Calculated properties

Formula  Symmetry  System  Theory  Remark  Net spin on all the Co atoms [electrons]  Net spin on all the O atoms [electrons]  Net spin on all the Ti atoms [electrons]
rutile TiO2  P42/mnm  Co on Ti's site, charge +2, spin 3/2, about Cs symmetry  HSE06  a lower, rearranged state exists  0.32  2.79  -0.11